bare Co(0001), surface Co atom (bonded to 9 Co, and to Mo of the adsorbate; 0.2 Å below the adsorbate-free surface's top heavy atom) beside the adsorbed product of the step MoOCl4 → MoOCl3* + Cl*, coverage 1.19 per nm² / r2SCAN ΔSCF on r2SCAN+rVV10 geometries (remark: its lab check passed, but had no case like this; its calibration, in a metal, may not carry over; the product may have lower forms; about the mean of a spin-split line) / Co 2p3/2 XPS peak position on a Fermi-referenced binding-energy scale calibrated with one measured line 778.49 eV
adsorbate-free (111) surface of CoSi₂ with Si/Co/Si as its top three atomic layers, surface Co atom (bonded to 7 Si, and to C of the adsorbate; 0.5 Å below the adsorbate-free surface's top heavy atom) beside intact adsorbed CH2, coverage 0.91 per nm² / r2SCAN ΔSCF on r2SCAN+rVV10 geometries (remark: its lab check passed, but had no case like this; its calibration, in a metal, may not carry over) / Co 2p3/2 XPS peak position on a Fermi-referenced binding-energy scale calibrated with one measured line 778.37 eV